First-principles data

Calculations on ZrCl₄ on OH/H-terminated Si(100)-(2×1), one of each per dimer, with the OH groups all on one side of the dimer row (molecular adsorption, coverage 0.85 nm⁻²) with r²SCAN+rVV10 yield a net Bader charge on the adsorbate of -0.06 e and a vacuum level shift on adsorption of 1.16 eV.
Calculations on an isolated Si⁰–Sb⁰ atom pair (zero of energy at infinitely separated atoms, lowest electronic state obtained) with scalar-relativistic Hartree-Fock (remark: not checked against measurements) yield an interaction energy (2.2 Å apart) of -0.388 eV.
With HSE, we obtain for interstitial Ru in monoclinic HfO2 (P21/c) (net spin 2 μB at charge +4 and 1 μB at charge +3) (remark: an unsure charge correction; such energies were too low in their lab check) a vertical emission energy if radiative (electron capture at charge +4) of 3.81 eV and a vertical photoionization energy (electron release from charge +3) of 5.69 eV.
With rev-vdW-DF2, we obtain for RuOF₃(ads) → RuF₃(ads) + O(ads) on the Ru(0001) surface (remark: this method puts whole depositions too far uphill) a reaction energy (each species adsorbed separately) of -0.85 eV.
Calculations on Si_Ti in a-Ti₄₂Si₈N₅₀ (average over sites) with r²SCAN (remark: a learned potential made the glass) yield a Bader charge of Si of 2.67 e, a Bader volume of Si of 5.8 Å³, a magnetic moment of Si of 0.0 μB and a distance from Si to its nearest atom of 1.72 Å.
With PBEsol ΔSCF on r²SCAN+rVV10 geometries, we obtain for a C atom (bonded to O and S, and to Co of the surface) of intact adsorbed COS on adsorbate-free (111) surface of CoSi₂ with Si/Co/Si as its top three atomic layers (surface coverage 0.91 nm⁻²) (remark: its lab check passed, but had no case like this; at best metastable, as a reacted form is lower) a core-level C 1s binding energy (from the Fermi level, calibrated to one measured line) of 285.67 eV.
With rev-vdW-DF2, we obtain for CCHCH(C)O(ads) → CCHCHC(ads) + O(ads) on the Ir(211) surface (remark: this method missed its lab check) an activation barrier from the adsorbed reactant of 0.44 eV.
Calculations on an O atom (of a hydroxyl; neighbours In at 2.17 Å (which has 5 O), In at 2.34 Å (6 O), In at 2.59 Å (7 O); H at 0.980 Å; 0.98 Å from the defect) at interstitial H (charge +1; as a hydroxyl; nearest metals In at 2.7 Å, In at 2.7 Å, In at 2.9 Å, Ga at 2.9 Å and In at 3.0 Å) in amorphous indium-gallium oxide (1:1 In:Ga) with LAK with a full core hole on r²SCAN geometries (remark: such values missed their lab check; a learned potential made the glass) yield a shift of the onset of the O K-edge absorption (relative to the same atom without the defect) of 2.27 eV and a shift of the centroid of the O K-edge absorption (relative to the same atom without the defect) of 0.91 eV.
With rev-vdW-DF2, we obtain for a 5-layer stack of WSe2 in AbA BcB CbC BaB AcA stacking (stacking written from the bottom layer up, anion sites capitalized) (remark: not checked against measurements) a spacing between the facing atomic planes of layers 1 and 2 (from the bottom) of 3.185 Å, a spacing between the facing atomic planes of layers 2 and 3 (from the bottom) of 3.178 Å, a spacing between the facing atomic planes of layers 3 and 4 (from the bottom) of 3.186 Å and a spacing between the facing atomic planes of layers 4 and 5 (from the bottom) of 3.185 Å.
Calculations on the nitrogen-on-oxygen substitutional defect in InGaZnO₄ (amorphous, low density, 5.53 g/cm³) (at an O site originally bonded to Ga at 1.88 Å, Zn at 1.99 Å, Ga at 2.02 Å, In at 2.31 Å, Fermi level at the conduction band minimum, against ½N2 and ½O2) with r²SCAN (remark: a learned potential made the glass; not checked against measurements, and a related check on crystals missed; one site in one model) yield a formation energy (charge +1) of 5.11 eV and a formation energy (charge -1) of 3.74 eV.
With r²SCAN-D4//ωB97X-D3(BJ), we obtain for the gas-phase ion-pair formation e⁻ + GaMe(NH3) → Ga(NH3)⁺ + CH3⁻ + e⁻ (remark: not checked against measurements) a thermochemical threshold energy at 0 K of 7.67 eV.
With transition-state theory on RPBE//r²SCAN+rVV10, we obtain for the etch step (*N)2(*NH)SiF + HF(g) → (*N)2SiF2···*NH2 (HF adding across the Si-N back bond (to *NH); biaxially strained by +4%) on β-Si₃N₄(0001) with 6.0 × 10¹⁴ NH₂/cm² and 6.0 × 10¹⁴ NH/cm² (simulation cell of 1.62 nm²) (remark: r2SCAN+rVV10 missed its lab check on barriers; a higher saddle may lie on the way) a log10 of the rate of crossing the barrier in s⁻¹ (from the gas at 1 Torr, per free site, 250 °C) of -8.1, a log10 of the rate of crossing the barrier in s⁻¹ (from the gas at 1 Torr, per free site, 600 °C) of -3.9, a log10 of the rate constant of crossing the barrier in s⁻¹ (from the adsorbed state, 25 °C) of -13.5, a log10 of the rate constant of crossing the barrier in s⁻¹ (from the adsorbed state, 250 °C) of -2.4 and a log10 of the rate constant of crossing the barrier in s⁻¹ (from the adsorbed state, 600 °C) of 3.6.
With GGA-PBEsol, we obtain for tetragonal (P42/nmc) ZrO2 with La on 6.25% of the cation sites and Ta on 6.25% of the cation sites (stress-free, one quasi-random Zr28La2Ta2O64 cell) (remark: not checked against measurements) a mean optical permittivity of 5.57.
With RPBE, we obtain for pseudomorphic Os on Ir(100) (remark: the same calculation in r2SCAN+rVV10 missed its lab check on wetting) an energy per atom to add monolayer 1 from the unstrained bulk metal (negative if it wets) of 0.57 eV, an energy per atom to add monolayer 2 from the unstrained bulk metal of 0.01 eV, an energy per atom to add monolayer 3 from the unstrained bulk metal of 0.17 eV, a change in surface energy from the first monolayer, against the bulk metal of 1.20 J/m², a binding energy per atom of the first monolayer against free atoms (positive if bound) of 7.03 eV and an energy per atom to bury the first monolayer under the substrate's top layer of -0.65 eV.
With r²SCAN on HSE06 geometries, we obtain for the Fe-vacancy pair (Fe_Ga–V_N) in GaN (charge +2, spin 2, about Cs symmetry, nucleus: Ga with 4 N at 1.92 to 1.95 Å, 3.24 Å from the atom with the most spin) (remark: the isotropic part lacks core polarization; in a test radical the isotropic part was over 25% off the all-electron value) an isotropic ⁶⁹Ga hyperfine coupling a of 16.2 MHz and an axial ⁶⁹Ga hyperfine coupling b (A∥ = a + 2b) of 1.48 MHz.
Calculations on one substitutional iodine atom on the molybdenum sublattice 2.3 Å beneath the Mo/Si-terminated (110) facet of tetragonal-phase MoSi₂ (I displaced from the lattice site after relaxation) with rev-vdW-DF2 (remark: this method missed its lab check on pure metals; a host atom moved far off its site; metastable, as a structure with a displaced host atom lies over 1 eV lower) yield a substitution energy (I taken from gaseous HI minus ½ H2, Mo returned to solid Mo) of 5.38 eV and a segregation energy (from the like site 4.6 Å deep, negative if this site is favored) of -2.20 eV.